DFT results

Crystal & Space group & System & Theory & Result \\
\hline
Bi1 In2 Sb1 Te6 & Pm & +1.5% biaxial strain in the (001) plane & r2SCAN+D3(BJ) & strain energy 3.242 meV/atom; avg. in-plane stress (+ = tension) 1.039 GPa \\
Cd1 Mg1 Se2 & P-4m2 & -1.2% biaxial strain in the (001) plane & MACE-MPA-0 (machine-learned potential) & strain energy 1.102 meV/atom; avg. in-plane stress (+ = tension) -0.520 GPa \\
Ag1 Cl4 Cs5 & I4/mmm & +0.8% uniaxial strain along [001] & DFT-PBEsol & strain energy 0.229 meV/atom; uniaxial stress (tension positive) 0.211 GPa \\
B4 Ga3 P7 & I-4m2 & -2% biaxial strain in the (100) plane & DFT-r2SCAN & strain energy 11.90 meV/atom; avg. in-plane stress (+ = tension) -6.503 GPa \\
Zn3S2Se & R3m & +3% biaxial strain in the (0001) plane & PBEsol+U & strain energy 14.97 meV/atom; avg. in-plane stress (+ = tension) 4.051 GPa \\
rhombohedral barium titanate & - & +1% biaxial strain in the (10-10) plane & DFT-r2SCAN & strain energy 1.356 meV/atom; avg. in-plane stress (+ = tension) 1.970 GPa \\
B1 Nb1 O4 & F-43m & -1% biaxial strain in the (001) plane & r2SCAN+D3(BJ) & strain energy 1.372 meV/atom; avg. in-plane stress (+ = tension) -1.207 GPa \\
Cu2 Ga2 Se1 Te3 & C2 & -2.4% biaxial strain in the (001) plane & DFT-r2SCAN & strain energy 9.226 meV/atom; avg. in-plane stress (+ = tension) -2.431 GPa \\
Cs2Ga2As2O & C2/m & +6.75% shear strain between [100] and [010] & DFT (LDA) & strain energy 9.299 meV/atom; shear stress component 1.752 GPa \\
CdCN2 & R-3m & +1.5% uniaxial strain along [1-100] & DFT-r2SCAN & strain energy 0.655 meV/atom; uniaxial stress (tension positive) 1.207 GPa \\
As2 Ba1 Ca1 & P-6m2 & -2% uniaxial strain along [1-100] & DFT-r2SCAN & strain energy 2.364 meV/atom; uniaxial stress (tension positive) -1.183 GPa \\
tetradymite-type Sb2SeTe2 & - & +4.5% shear strain between [1-100] and [0001] & DFT (LDA) & strain energy 4.522 meV/atom; shear stress component 0.955 GPa \\
tetragonal zircon bismuth vanadate & I41/amd & +0.8% biaxial strain in the (001) plane & revTPSS & strain energy 0.817 meV/atom; avg. in-plane stress (+ = tension) 1.441 GPa \\
yttrium orthoaluminate & Pnma & +1.2% uniaxial strain along [100] & SevenNet-l3i5 (machine-learned potential) & strain energy 1.000 meV/atom; uniaxial stress (tension positive) 2.547 GPa \\
Be2 Se4 Te1 Zn3 & R3m & -3% biaxial strain in the (11-20) plane & r2SCAN+D4 & strain energy 17.04 meV/atom; avg. in-plane stress (+ = tension) -4.330 GPa \\
As4 Ga2 In3 Sb1 & R3m & +2% biaxial strain in the (0001) plane & DFT-HSE06 & strain energy 7.897 meV/atom; avg. in-plane stress (+ = tension) 2.226 GPa \\